First-principles data

We ran PBE on BAlPSb (P3m1) and found that its average electron effective mass is 0.27 mₑ.

We ran PET-OMAD-S (machine-learned potential) on HfTi₂C₃ (hafnium titanium carbide) (I4/mmm) and found that its Hill-averaged shear modulus G_H is 163.2 GPa, its E_VRH is 399.9 GPa, its elastic stiffness constant C11 is 452.5 GPa, its elastic stiffness constant C12 is 169.6 GPa, its elastic stiffness constant C13 is 101.2 GPa and its elastic stiffness constant C33 is 532.7 GPa.